At the r2SCAN + T-matrix and Boltzmann transport level, Na replacing Ga (Na<sub>Ga</sub>) in monoclinic Ga<sub>2</sub>O<sub>3</sub> (octahedral Ga site, neutral charge state, defect concentration 1 × 10²⁰ cm⁻³) (remark: this method missed its lab check; rough, as an atom is too loosely held to be harmonic) shows an average rate of phonon scattering by defects at 1.5 THz from bond-stiffness changes alone of 27 ns⁻¹, an average rate of phonon scattering by defects at 2 THz from bond-stiffness changes alone of 37 ns⁻¹, an average rate of phonon scattering by defects at 3 THz from bond-stiffness changes alone of 140 ns⁻¹, an average rate of phonon scattering by defects at 4 THz from bond-stiffness changes alone of 130 ns⁻¹ and an average rate of phonon scattering by defects at 6 THz from bond-stiffness changes alone of 130 ns⁻¹.
According to r2SCAN + T-matrix and Boltzmann transport, Re on In's site in ZnInGaO4 (R3m) (ordered model, charge +1, 3 unpaired electrons, no free-carrier scattering, 1e20 defects/cm³) (remark: this method missed its lab check on dopants that give free carriers; the defect's scattering is probably a little low; leaves out scattering by the defect's spin or reorientation; the real, disordered material conducts heat much less well) has an average rate of phonon scattering by defects at 0.5 THz from bond-stiffness changes alone of 0.0037 ns⁻¹, an average rate of phonon scattering by defects at 1 THz from bond-stiffness changes alone of 0.056 ns⁻¹, an average rate of phonon scattering by defects at 1.5 THz from bond-stiffness changes alone of 0.33 ns⁻¹, an average rate of phonon scattering by defects at 2 THz from bond-stiffness changes alone of 1.5 ns⁻¹, an average rate of phonon scattering by defects at 3 THz from bond-stiffness changes alone of 37 ns⁻¹ and an average rate of phonon scattering by defects at 4 THz from bond-stiffness changes alone of 20 ns⁻¹.
At the HSE06 (partly with r2SCAN force constants) + T-matrix and Boltzmann transport level, an As interstitial defect (As<sub>i</sub>) in α-BeO (charge state +3, free-carrier scattering neglected, defect concentration 1 × 10²⁰ cm⁻³) (remark: the same calculation in r2SCAN missed its lab check on dopants that give free carriers; the defect's scattering is probably a little low) shows an average rate of phonon scattering by defects at 3 THz from bond-stiffness changes alone of 3.0 ns⁻¹, an average rate of phonon scattering by defects at 4 THz from bond-stiffness changes alone of 10 ns⁻¹, an average rate of phonon scattering by defects at 6 THz from bond-stiffness changes alone of 100 ns⁻¹, an average rate of phonon scattering by defects at 8 THz from bond-stiffness changes alone of 280 ns⁻¹, an average rate of phonon scattering by defects at 12 THz from bond-stiffness changes alone of 250 ns⁻¹ and an average rate of phonon scattering by defects at 16 THz from bond-stiffness changes alone of 300 ns⁻¹.
At the r2SCAN + T-matrix and Boltzmann transport level, Bi on Ga's site in wurtzite GaN (P63mc) (charge +2, no free-carrier scattering, 1e20 defects/cm³) (remark: this method missed its lab check on dopants that give free carriers; the defect's scattering is probably a little low) shows an average rate of phonon scattering by defects at 1 THz from bond-stiffness changes alone of 0.023 ns⁻¹, an average rate of phonon scattering by defects at 1.5 THz from bond-stiffness changes alone of 0.14 ns⁻¹, an average rate of phonon scattering by defects at 2 THz from bond-stiffness changes alone of 0.50 ns⁻¹, an average rate of phonon scattering by defects at 3 THz from bond-stiffness changes alone of 3.6 ns⁻¹, an average rate of phonon scattering by defects at 4 THz from bond-stiffness changes alone of 37 ns⁻¹ and an average rate of phonon scattering by defects at 6 THz from bond-stiffness changes alone of 34 ns⁻¹.